crystal; space group; case; theory; area fraction of {001} facets in the Wulff shape [%]
YCu2Ge2; I4/mmm; face: (0 0 1); r2SCAN; 0.0